DFT results

crystal & system & functional & remark & result \\
\hline
amorphous In-Zn oxide (In:Zn = 1:2) & O atom (bonded to 3 Zn; 3.07 Å from the defect) at interstitial H (charge -1; as a hydroxyl; nearest metals Zn at 2.5 Å, Zn at 2.5 Å, Zn at 2.7 Å, In at 2.9 Å and Zn at 3.1 Å) & HSE06 on r2SCAN geometries & such values missed their lab check; a learned potential made the glass; it may ionize in a larger cell; metals trap two of the electrons, and in HSE06 such forms are almost never as stable as charge +1; includes a lasting rearrangement of the glass & electric quadrupole coupling constant C_Q of the O-17 nucleus 4.36 MHz \\
amorphous oxide with a metal composition of In:Ga:Zn = 2:1:1 & O atom (bonded to 4 In; 2.84 Å from the defect) at an O vacancy (charge 0; the missing O was bonded to 2 In and 2 Zn; nearest metals Zn at 1.6 Å, In at 1.9 Å, In at 2.2 Å, Zn at 2.4 Å and In at 3.5 Å) & LAK on r2SCAN geometries & such values missed their lab check; a learned potential made the glass & electric quadrupole coupling constant C_Q of the O-17 nucleus 1.90 MHz \\
amorphous InGaZnO4 (cooled at 270 K/ps) & O atom (bonded to 2 In and 2 Zn; 2.89 Å from the defect) at interstitial H (charge +1; as a hydroxyl; nearest metals Zn at 2.4 Å, In at 2.6 Å, Ga at 2.6 Å, In at 2.8 Å and In at 2.9 Å) & LAK on r2SCAN geometries & such values missed their lab check; a learned potential made the glass & electric quadrupole coupling constant C_Q of the O-17 nucleus -1.89 MHz \\
amorphous oxide with a metal composition of In:Ga:Zn = 1:4:1 & O atom (bonded to 1 In, 1 Ga and 1 Zn; to 1 In, 1 Ga and 2 Zn without the defect; 2.93 Å from the defect) at an O vacancy holding one H (charge +1; as H on metal; the missing O was bonded to 3 Ga; nearest metals Ga at 1.8 Å, Ga at 2.0 Å, Ga at 2.1 Å, Ga at 2.8 Å and Ga at 3.4 Å) & HSE06 on r2SCAN geometries & such values missed their lab check; a learned potential made the glass & electric quadrupole coupling constant C_Q of the O-17 nucleus 5.63 MHz \\
amorphous oxide with a metal composition of In:Ga:Zn = 3:1:2 & O atom (bonded to 1 Ga and 3 Zn at 1.87 to 2.26 Å), quenched sample no. 5, free of defects & r2SCAN with semicore states & such values missed their lab check; a learned potential made the glass & electric quadrupole coupling constant C_Q of the O-17 nucleus -3.87 MHz \\
amorphous oxide with a metal composition of In:Ga:Zn = 1:3:2 & O atom (bonded to 2 Ga and 1 Zn at 1.85 to 1.94 Å) (the lower in coupling of 2 such), quenched sample no. 1, free of defects & r2SCAN & such values missed their lab check; a learned potential made the glass & electric quadrupole coupling constant C_Q of the O-17 nucleus 5.51 MHz; EFG tensor asymmetry 0.64 \\
amorphous oxide with a metal composition of In:Ga:Zn = 1:2:1 & O atom (bonded to 1 In, 1 Ga and 2 Zn; 2.79 Å from the defect) at an O vacancy (charge 0; the missing O was bonded to 3 Ga; nearest metals Ga at 1.6 Å, Ga at 1.8 Å, Ga at 2.4 Å, Zn at 2.7 Å and Ga at 3.5 Å) & HSE06 on r2SCAN geometries & such values missed their lab check; a learned potential made the glass & electric quadrupole coupling constant C_Q of the O-17 nucleus -3.61 MHz \\
amorphous oxide with a metal composition of In:Ga:Zn = 3:1:1 & O atom (bonded to 4 In; 3.99 Å from the defect) at interstitial H (charge +1; as a hydroxyl; nearest metals In at 2.5 Å, In at 2.8 Å, In at 2.9 Å, In at 3.1 Å and In at 3.1 Å) & HSE06 on r2SCAN geometries & such values missed their lab check; a learned potential made the glass & electric quadrupole coupling constant C_Q of the O-17 nucleus 2.18 MHz \\
amorphous oxide with a metal composition of In:Ga:Zn = 1:1:4 & O atom (bonded to 3 In and 1 Zn at 2.06 to 2.33 Å), quenched sample no. 2, free of defects & LAK on r2SCAN geometries & such values missed their lab check; a learned potential made the glass & electric quadrupole coupling constant C_Q of the O-17 nucleus -2.36 MHz \\
amorphous oxide with a metal composition of In:Ga:Zn = 10:1:1 & O atom (bonded to 3 In; to 3 In and 1 Zn without the defect; 3.00 Å from the defect) at an O vacancy (charge 0; the missing O was bonded to 3 In; nearest metals In at 1.3 Å, In at 1.9 Å, In at 2.5 Å, In at 3.6 Å and In at 3.6 Å) & HSE06 on r2SCAN geometries & such values missed their lab check; a learned potential made the glass; includes a lasting rearrangement of the glass & electric quadrupole coupling constant C_Q of the O-17 nucleus 4.85 MHz \\
amorphous In-Ga-Zn oxide (In:Ga:Zn = 1:3:6) & O atom (bonded to 2 Ga and 1 Zn at 1.84 to 2.00 Å), defect-free, quenched sample 4 & r2SCAN with semicore states & such values missed their lab check; a learned potential made the glass; the sign means little, as η is near 1 & electric quadrupole coupling constant C_Q of the O-17 nucleus -5.53 MHz \\
a-In-Ga-O (cation ratio In:Ga = 2:1) & O atom (neighbours Ga at 1.93 Å (which has 5 O), In at 2.11 Å (6 O), In at 2.18 Å (5 O); 1.87 Å from the defect) at an O vacancy (charge +2; the missing O was bonded to 3 In and 1 Ga; nearest metals Ga at 2.1 Å, In at 2.2 Å, In at 2.6 Å, In at 2.6 Å and Ga at 3.3 Å) & LAK on r2SCAN geometries & such values missed their lab check; a learned potential made the glass & electric quadrupole coupling constant C_Q of the O-17 nucleus 2.37 MHz; EFG tensor asymmetry 0.41 \\
a-In-Zn-O (cation ratio In:Zn = 1:3) & O atom (bonded to 2 In and 2 Zn; 2.90 Å from the defect) at an O vacancy (charge +2; the missing O was bonded to 2 In and 2 Zn; nearest metals In at 1.6 Å, Zn at 2.8 Å, In at 2.8 Å, Zn at 3.2 Å and Zn at 3.2 Å) & LAK on r2SCAN geometries & such values missed their lab check; a learned potential made the glass; includes a lasting rearrangement of the glass & electric quadrupole coupling constant C_Q of the O-17 nucleus 3.04 MHz \\
amorphous oxide with a metal composition of In:Ga:Zn = 1:1:2 & O atom (bonded to 1 In, 1 Ga and 1 Zn; 2.86 Å from the defect) at an O vacancy holding one H (charge +1; as H on metal; the missing O was bonded to 2 Ga and 1 Zn; nearest metals Ga at 1.7 Å, Ga at 1.9 Å, Zn at 2.0 Å, In at 3.2 Å and Zn at 3.4 Å) & LAK on r2SCAN geometries & such values missed their lab check; a learned potential made the glass & electric quadrupole coupling constant C_Q of the O-17 nucleus 5.02 MHz \\
a-In-Zn-O (cation ratio In:Zn = 1:1) & O atom (bonded to 3 In and 1 Zn; 3.86 Å from the defect) at interstitial H (charge -1; as a hydroxyl; nearest metals Zn at 2.5 Å, Zn at 2.5 Å, Zn at 2.6 Å, In at 2.6 Å and In at 2.6 Å) & r2SCAN & such values missed their lab check; a learned potential made the glass; metals trap two of the electrons, and in HSE06 such forms are almost never as stable as charge +1 & electric quadrupole coupling constant C_Q of the O-17 nucleus 2.38 MHz; EFG tensor asymmetry 0.39 \\
amorphous In-Ga-Zn oxide (In:Ga:Zn = 5:1:3) & O atom (bonded to 3 In and 1 Zn; 2.62 Å from the defect) at an O vacancy holding one H (charge -1; as H on metal; the missing O was bonded to 3 In and 1 Zn; nearest metals In at 1.7 Å, Zn at 2.1 Å, In at 2.5 Å, In at 2.6 Å and In at 3.4 Å) & HSE06 on r2SCAN geometries & such values missed their lab check; a learned potential made the glass; it may ionize in a larger cell; metals trap two of the electrons, and in HSE06 such forms are almost never as stable as charge +1 & electric quadrupole coupling constant C_Q of the O-17 nucleus 2.19 MHz \\
amorphous oxide with a metal composition of In:Ga:Zn = 4:2:3 & O atom (bonded to 2 In and 2 Ga; to 2 In and 1 Ga without the defect; 3.70 Å from the defect) at an O vacancy (charge +2; the missing O was bonded to 1 In, 1 Ga and 1 Zn; nearest metals Zn at 2.0 Å, Ga at 2.5 Å, In at 2.5 Å, Zn at 3.2 Å and Ga at 3.6 Å) & LAK on r2SCAN geometries & such values missed their lab check; a learned potential made the glass & electric quadrupole coupling constant C_Q of the O-17 nucleus 2.33 MHz \\
amorphous In-Ga-Zn oxide (In:Ga:Zn = 2:3:1) & O atom (bonded to 1 In and 2 Ga; 2.45 Å from the defect) at interstitial H (charge -1; as H on metal; nearest metals Ga at 1.6 Å, Zn at 1.7 Å, Ga at 2.5 Å, Ga at 3.0 Å and In at 3.0 Å) & LAK on r2SCAN geometries & such values missed their lab check; a learned potential made the glass; usually not the lowest form at this charge; includes a lasting rearrangement of the glass & electric quadrupole coupling constant C_Q of the O-17 nucleus 5.33 MHz \\
a-Ga-Zn-O (cation ratio Ga:Zn = 1:2) & O atom (bonded to 1 Ga and 2 Zn; to 2 Ga and 2 Zn without the defect; 2.99 Å from the defect) at interstitial H (charge -1; as H on metal; nearest metals Zn at 1.6 Å, Zn at 1.6 Å, Zn at 2.6 Å, Zn at 2.8 Å and Zn at 3.5 Å) & HSE06 on r2SCAN geometries & such values missed their lab check; a learned potential made the glass; usually not the lowest form at this charge; includes a lasting rearrangement of the glass; the sign means little, as η is near 1 & electric quadrupole coupling constant C_Q of the O-17 nucleus 1.98 MHz \\